crystal	space group	theory	result
orthorhombic Y₆AgAl₅	No. 65	DFT (r2SCAN)	N(E_F) 0.45 per eV per atom
trigonal LaScNpO₆	No. 163	DFT (r2SCAN)	effective mass of electrons 28.00 m_0
La2MoO6	P21/c	DFT (r2SCAN)	minimum molybdenum–oxygen bond distance d_min 1.90 Å; minimum lanthanum–oxygen bond distance d_min 2.39 Å
monoclinic Co₃ZnB₂	No. 12	DFT (r2SCAN)	mean Co Bader volume 9.8 Å3; mean Zn Bader volume 11.7 Å3; mean B Bader volume 6.7 Å3
C14H18MgO	C2/c	r2SCAN+rVV10	mean Mg Bader volume 5.7 Å3; mean H Bader volume 6.5 Å3; mean C Bader volume 10.6 Å3; mean O Bader volume 12.7 Å3
PtAu3Ga2	Cmc21	DFT (r2SCAN)	cell volume per atom 16.9 Å³ per atom
monoclinic Ca₂Hf₃S₈	No. 12	DFT (r2SCAN)	cell volume per atom 24.1 Å³ per atom
V2AlN	P63/mmc	DFT (r2SCAN)	maximum ρλ over the transport axes 42.5 ×10⁻¹⁶ Ω m²
cubic V₇Au	No. 200	DFT (r2SCAN)	DOS at E_F with SOC 1.19 per eV per atom
orthorhombic Fr₄KCl₅	No. 71	r2SCAN+rVV10	K 3p PDOS per atom integrated over occupied states 6.0; potassium 3p band centre (filled states only, valence band top at zero) -11.31 eV; Cl 3p PDOS per atom integrated over occupied states 5.8; chlorine 3p band centre (filled states only, valence band top at zero) -0.42 eV
orthorhombic osmium disilicide	No. 64	DFT (r2SCAN)	C44 125 GPa; C55 144 GPa; C66 152 GPa
CoRh6Zn	C2/m	DFT (r2SCAN)	nearest-neighbour Rh–Rh distance 2.62 Å; minimum cobalt–rhodium bond distance d_min 2.65 Å; minimum rhodium–zinc bond distance d_min 2.66 Å
tetragonal CsRbSr₂As₂	No. 99	r2SCAN+rVV10	mean Bader effective charge Q_B of Cs 0.67 e; mean Bader effective charge Q_B of Rb 0.74 e; mean Bader effective charge Q_B of Sr 1.34 e; mean Bader effective charge Q_B of As -2.04 e
monoclinic lutetium orthotantalate	No. 14	DFT (r2SCAN)	theoretical hydrostatic deformation potential of the lowest direct gap (dE/d ln V) 1.73 eV; inverse volume compressibility 128 GPa
orthorhombic NbZn₅	No. 65	DFT (r2SCAN)	average interband contribution to Im(ε) in the 800–2500 nm range 19
monoclinic La₅Ag₄	No. 12	DFT (r2SCAN)	maximum ρλ over the transport axes 46.6 ×10⁻¹⁶ Ω m²